Calculated properties

O/TiN(111) (1 ML in bulk-continuation N sites, 1/3 of the O present as OH), surface Ti atom (bonded to 3 O, and to O of the adsorbate; 0.6 Å above the adsorbate-free surface's top heavy atom) beside reacted O3 (split into O (on Ti) and O2 (on Ti)), adsorbed at an areal density of 1.08/nm² | r2SCAN+rVV10 (remark: an idealized termination; other products may be lower) | length of the shortest titanium–oxygen bond 1.79 Å | Ti-O bond length (max) 1.85 Å | Ti–O bond length to the adsorbate 1.83 Å